Simulation summary

With DFT-r2SCAN, we obtain for CuZrTiO5 (space group P212121) a DOS effective mass md* of the conduction band of 7.3 m_0, an effective density of states in the conduction band at 300 K of 5e+20 cm^-3, a ΔE to next CB (same spin) of 0.00 eV, an effective hole mass of 11 m_0, a hole DOS mass mdh of 11 m_0 and an effective density of states in the valence band at 300 K of 8.7e+20 cm^-3.